DFT results

Formula & Space group & System & Functional & Remark & Result \\
\hline
lanthanum chromium sulfide (LaCrS$_3$) & Pnma & (100) slab, top layer S, then La, from the bulk band edges & HSE06 & - & ionisation energy 5.71 eV \\
Cu$_2$HgSiTeS$_3$ & Cm & (010) slab, top layer CuS, then HgSiTeS & r2SCAN & - & half the trace of the surface stress tensor (tensile positive) 0.0 N/m \\
intermetallic ZrNi$_4$Ag & F$\bar{4}$3m & (100) slab, top layer half a layer of Ag, then 2 Ni & r2SCAN & - & workfunction 4.64 eV \\
magnesium mercury telluride (MgHgTe$_2$) & I$\bar{4}$2d & F atom occupying a Te lattice site (F$_\text{Te}$) & r2SCAN+rVV10 with HSE06 band edges & - & 0–0 transition energy for hole capture starting from charge state -3 1.35 eV; reorganization energy for hole capture by the q = -3 defect 0.37 eV; average phonon energy for hole capture in charge state -3 13 meV; ΔE$_b$ (classical, nonradiative hole capture, q = -3) 0.66 eV; luminescence band maximum for radiative capture of a hole by the defect with charge -3 0.98 eV; emission bandwidth at 300 K for hole capture by a center of charge -3 0.33 eV \\
SrAgSF & P4/nmm & (101) slab, top layer Sr, then AgF & r2SCAN & - & surface energy per unit area 0.75 J/m² \\
magnesium cadmium telluride (MgCdTe$_2$) & Cm & Cd on the Te site (Cd$_\text{Te}$), on the 2a site, fractional coordinates 0.81, 0, 0.93 & r2SCAN+rVV10 with HSE06 band edges & further charges may be stable & zero-phonon transition energy for electron capture by the q = +1 defect 1.22 eV; d$_{FC}$ (electron capture, initial charge state +1) 0.82 eV; average phonon energy for electron capture in charge state +1 13 meV; HR factor S, lower limit (e⁻ capture, charge state +1) 65.0; classical ΔE$_b$ for nonradiative electron capture at charge +1 0.05 eV \\
orthorhombic Zr$_3$N$_4$ & - & (001) slab, top layer N, then N, Zr and Zr, from the bulk band edges & r2SCAN & - & CBM depth below vacuum 4.14 eV \\
trigonal Se & P3$_1$21 & substitutional N (N$_\text{Se}$) & DD-RSH-CAM & - & E(0/+) - E$_{VBM}$ 0.16 eV; E$_{CBM}$ - E(0/+) 1.47 eV; E(−/0) - E$_{VBM}$ 0.81 eV; E$_{CBM}$ - E(−/0) 0.81 eV \\
monoclinic HfO$_2$ & P2$_1$/c & S-Zr pair (S$_\text{O}$–Zr$_\text{Hf}$) & r2SCAN & S_O–Zr_Hf(+6) has rearranged away from the named sites; S_O–Zr_Hf(+6) may not be converged & E(4+/6+) - E$_{VBM}$ 0.17 eV \\
rhodium germanide (Rh$_5$Ge$_3$) & Pbam & (010) slab, top layer half a layer of RhGe, then Rh & r2SCAN & - & surface energy per unit area 1.74 J/m² \\
barium magnesium phosphide (Ba$_2$Mg$_2$P$_3$) & C2/m & (10$\bar{1}$) slab, top layer Mg, then BaP, from the bulk band edges & r2SCAN+rVV10 & - & CBM depth below vacuum 2.42 eV \\
sodium manganese oxide (Na$_5$MnO$_4$) & Pmn2$_1$ & (100) slab, top layer Na, then Na and O, from the bulk band edges & r2SCAN+U & - & CBM depth below vacuum 1.46 eV \\
intermetallic TaV$_4$W & F$\bar{4}$3m & (100) slab, top layer half a layer of V, then Ta and, on the other side, top layer half a layer of V, then W & r2SCAN & - & averaged surface energy E$_{surf}$ 3.44 J/m²; azimuthally averaged mean surface stress (tensile > 0) 4.4 N/m \\
intermetallic LaMg$_4$Rh & Pmma & (100) slab, top layer Mg, then Mg and LaMgRh and, on the other side, top layer Mg, then LaMgRh & r2SCAN & - & averaged surface energy E$_{surf}$ 0.94 J/m²; azimuthally averaged mean surface stress (tensile > 0) 0.5 N/m \\
Cu$_2$MgSiS$_4$ & I$\bar{4}$2m & Si on the Mg site (Si$_\text{Mg}$), in the growth limit that most favours this defect & r2SCAN with HSE06 band edges & - & midgap formation energy 2.62 eV \\
Ga4As3P & P-43m & Ga vacancy, in the growth that favours it most & r2SCAN with HSE06 band edges & - & formation energy in the -3 charge state with the Fermi level at the valence band maximum 4.95 eV \\